Computed values

compound & case & functional & remark & result \\
\hline
amorphous SiO2 network averaging 1/6 OH group per Si atom (model stoichiometry Si36O75H6) & one CO2 molecule, lowest-energy interstitial site of one cell, centre 2.92 Å from the nearest pristine host atom, shortest contact with the host O···H 2.23 Å, static configuration & r2SCAN+rVV10 & the glass is a bond-switching model & net molecular charge (Bader) -0.01 e; greatest distance between bonded atoms of the molecule 1.170 Å; maximum displacement d_max of any glass atom 0.39 Å; ΔE_strain of the amorphous host 0.03 eV \\
amorphous SiO2 of low density & one N2 molecule, at one cell's bottleneck, in a ring of 8 Si and 8 O atoms, centred 2.76 Å from the nearest atom of the undisturbed glass, closest contact N to O 2.84 Å, at the transition state & r2SCAN+rVV10 & the glass is a bond-switching model; one of the path's saddles is unconfirmed, so the barrier may be too low; the top is approximate, as no saddle converged & net molecular charge (Bader) -0.01 e; internuclear distance of the molecule's bond 1.112 Å; maximum displacement d_max of any glass atom 0.12 Å; ΔE_strain of the amorphous host 0.03 eV \\
porous organosilicate glass (SiCOH) with a CH3:Si ratio of 2:3 (Si27C18O45H54 model) & one triplet O2 molecule, at the saddle point of the hop through one cell's limiting aperture, centered 3 Å from the closest atom of the undeformed glass, nearest contact O–H 2.84 Å & r2SCAN+rVV10 & the glass is a bond-switching model; the search can miss sites where the gas takes an electron or reacts; a lower path may be missing; the top is approximate, as no saddle converged & net molecular charge (Bader) -0.01 e; retained fraction of the free molecule's spin moment, m/m_free 1; internuclear distance of the molecule's bond 1.224 Å; maximum displacement d_max of any glass atom 0.15 Å; ΔE_strain of the amorphous host 0.00 eV \\
amorphous Si4O5N2 & one HF molecule, at one cell's bottleneck, in a ring of 6 Si, 1 N and 5 O atoms, centred 2.11 Å from the nearest atom of the undisturbed glass, closest contact H to O 1.55 Å, at the transition state & r2SCAN+rVV10 & a learned potential made the glass; for the intact gas, which may also react with the glass & net molecular charge (Bader) -0.05 e; internuclear distance of the molecule's bond 0.961 Å; maximum displacement d_max of any glass atom 0.34 Å; ΔE_strain of the amorphous host 0.42 eV \\
amorphous SiOCN with 11% H (modelled as Si40O40N18C10H14) & one H2 molecule, at one cell's lowest site, centred 2.63 Å from the nearest atom of the undisturbed glass, closest contact H to H 2.58 Å, at rest & r2SCAN+rVV10 & the glass is a bond-switching model & net molecular charge (Bader) 0.00 e; internuclear distance of the molecule's bond 0.747 Å; maximum displacement d_max of any glass atom 0.05 Å; ΔE_strain of the amorphous host 0.00 eV \\
amorphous SiC:H dielectric whose H atomic fraction is 42% (represented by Si40C44H60) & one triplet O2 molecule, lowest-energy interstitial site of one cell, centre 2.92 Å from the nearest pristine host atom, shortest contact with the host O···H 2.63 Å, static configuration & r2SCAN+rVV10 & the glass is a bond-switching model; the search can miss sites where the gas takes an electron or reacts & net molecular charge (Bader) -0.03 e; retained fraction of the free molecule's spin moment, m/m_free 0.99; internuclear distance of the molecule's bond 1.226 Å; maximum displacement d_max of any glass atom 0.04 Å; ΔE_strain of the amorphous host 0.00 eV \\
H-free amorphous silicon oxycarbide with 9 at.% C (Si42C10O64 model) & one CH4 molecule, lowest-energy interstitial site of one cell, centre 3.34 Å from the nearest pristine host atom, shortest contact with the host H···O 2.77 Å, static configuration & r2SCAN+rVV10 & the glass is a bond-switching model & net molecular charge (Bader) 0.01 e; greatest distance between bonded atoms of the molecule 1.093 Å; maximum displacement d_max of any glass atom 0.02 Å; ΔE_strain of the amorphous host 0.00 eV \\
a-Si:H with C_H = 10 at.% (simulation cell: H12Si108) & one CH4 molecule, static structure, most stable location in one simulation box, center-to-nearest-atom distance in undisturbed glass: 2.25 Å, shortest H···H contact: 2.07 Å & r2SCAN+rVV10 & a learned potential made the glass & net molecular charge (Bader) -0.04 e; greatest distance between bonded atoms of the molecule 1.094 Å; maximum displacement d_max of any glass atom 0.15 Å; ΔE_strain of the amorphous host 0.08 eV \\
Si22C22O33H66 supercell representing low-k OSG (SiCOH) with one terminal methyl per Si & one CO molecule, at the saddle point of the hop through one cell's limiting aperture, centered 1.76 Å from the closest atom of the undeformed glass, nearest contact O–H 2.34 Å & r2SCAN+rVV10 & the glass is a bond-switching model & net molecular charge (Bader) -0.02 e; internuclear distance of the molecule's bond 1.139 Å; maximum displacement d_max of any glass atom 1.24 Å; ΔE_strain of the amorphous host 0.23 eV \\
hydrogenated a-C containing 36 atom % H (C96H54 supercell) & one NH3 molecule, static structure, most stable location in one simulation box, center-to-nearest-atom distance in undisturbed glass: 2.67 Å, shortest H···H contact: 2.36 Å & r2SCAN+rVV10 & the glass is a bond-switching model; for the intact gas, which may also react with the glass & net molecular charge (Bader) 0.01 e; greatest distance between bonded atoms of the molecule 1.021 Å; maximum displacement d_max of any glass atom 0.03 Å; ΔE_strain of the amorphous host 0.00 eV \\
hydrogenated amorphous silicon carbonitride (SiCN:H) with 39% H (modelled as Si36N22C28H54) & one NH3 molecule, at one cell's bottleneck, centred 1.88 Å from the nearest atom of the undisturbed glass, closest contact H to H 1.65 Å, at the transition state & r2SCAN+rVV10 & the glass is a bond-switching model; a lower path may be missing & net molecular charge (Bader) -0.01 e; greatest distance between bonded atoms of the molecule 1.023 Å; maximum displacement d_max of any glass atom 1.08 Å; ΔE_strain of the amorphous host 0.17 eV \\
hydrogenated amorphous silicon nitride (SiN:H) with 20% H (modelled as Si44N62H26) & one NH3 molecule, at one cell's lowest site, centred 2 Å from the nearest atom of the undisturbed glass, closest contact N to H 1.86 Å, at rest & r2SCAN+rVV10 & the glass is a bond-switching model; for the intact gas, which may also react with the glass & net molecular charge (Bader) 0.03 e; greatest distance between bonded atoms of the molecule 1.022 Å; maximum displacement d_max of any glass atom 0.11 Å; ΔE_strain of the amorphous host 0.08 eV \\